perovskite KNiF3 (Pm-3m, cubic), Cd_Ni, 1 in 6 by SCAN -> net μ_spin per cell 2 μB, maximum local spin moment 1.746 μB